First-principles data

We ran r²SCAN on an interstitial Fe atom (Fe_i) in 4H-SiC (net spin moment: 1 μB for charge -1, 0 μB for charge -2) and found that its mass-weighted lattice relaxation ΔQ between the -1 and -2 charge states is 0.71 amu^½ Å and its largest atomic displacement between the -1 and -2 charge states is 0.06 Å.
When a Ga atom (bonded to 5 O; 3.06 Å from the defect) at an O vacancy holding one H (charge +1; as H on metal; the missing O was bonded to 3 Ga; nearest metals Ga at 1.8 Å, Ga at 2.0 Å, Ga at 2.2 Å, Ga at 3.1 Å and Zn at 3.1 Å) in amorphous indium gallium zinc oxide with an atomic ratio of In:Ga:Zn = 1:4:1 is calculated with LAK on r2SCAN geometries (remark: such values missed their lab check; a learned potential made the glass), the ⁷¹Ga quadrupolar coupling constant C_Q is -19.5 MHz.